First-principles data

[rVV10] Mn2Fe3Ga4 (space group P-3m1), at 12 GPa: net spin moment = 1.06 Bohr magnetons per atom
[DFT-HSE06] Ga3Al2P4Sb (space group Imm2), +4.5% biaxial strain in the (001) plane, other dimensions held: calculated minimum direct energy gap = 1.391 eV, strain energy per atom = 47.12 meV atom⁻¹, half-trace of the in-plane stress tensor (compression negative) = 6.988 GPa